Computed values

1. one excess Fe atom in hydrogenated a-SiN at 20 at.% H, mean over cells' lowest sites: r2SCAN+rVV10 on r2SCAN geometries (remark: not checked against measurements; the glass is a bond-switching model; the guest binds to a flaw of the glass in some cells; inside a band) (3+/2+) triple donor level above the valence band -0.53 eV
2. alpha-germanium, In_Ge–In_Ge center, net spin 0 μB at charge 0 and 1 μB at charge -1: HSE06 (remark: the pair isn't bound at some charges) (0/−) acceptor level above the valence band 0.29 eV, (0/−) acceptor level below the conduction band 0.50 eV
3. wurtzite gallium nitride, Li_Ga–Liᵢ center, in its lowest form at each charge: HSE06 (remark: not checked against measurements) (+/0) donor level above the valence band 0.26 eV, d(ET − EV)/dp, +1/0 level -10 meV/GPa, rate of change with pressure of EC − ET for the (+1/0) level 48 meV/GPa
4. zinc blende SiGe, B_Ge–V_Ge center, an ordered alloy, net spin 0 μB at charge -1 and 1 μB at charge -2, in a metastable form at charge -1: r2SCAN (remark: the same atoms are lower as another defect; the spin is unsure; the pair isn't bound at some charges; this method missed its lab check) (−/2−) double acceptor level above the valence band 0.44 eV, (−/2−) double acceptor level below the conduction band 0.33 eV
5. GaAl₇N₈ (Cm), Crᵢ defect, an ordered alloy: HSE06 (remark: a lower state may be missing; less sure for a partly filled d or f shell; a charge may not be stable; the host's gap may be too narrow; this method missed its lab check) (−/2−) double acceptor level above the valence band 5.22 eV, (−/2−) double acceptor level below the conduction band 0.01 eV
6. monoclinic zirconia, Ni_Zr defect, net spin 2 μB at charge +2 and 1 μB at charge +1, in a metastable form at charge +1: r2SCAN (remark: the same atoms are lower as another defect; one charge would lose its carrier to a band; the host itself traps this carrier about as well; this method missed its lab check) (2+/+) double donor level above the valence band -0.15 eV, (2+/+) double donor level below the conduction band 4.30 eV
7. quartz (silica) (P3₂21), Al_Si–Mg_Si center, in its lowest form at each charge: DD-r2SCAN (remark: the pair may not be bound; its two charges lie on unlike sites or axes; not checked against measurements) (−/2−) double acceptor level above the valence band 4.70 eV
8. rutile titanium dioxide, Hg_Ti defect, net spin 0 μB at charge 0 and 1 μB at charge -1, in a metastable form at charge -1: HISS (remark: one charge is never the lowest (negative U); depends on the cell's size; this method missed its lab check) (0/−) acceptor level above the valence band 3.43 eV, (0/−) acceptor level below the conduction band 0.73 eV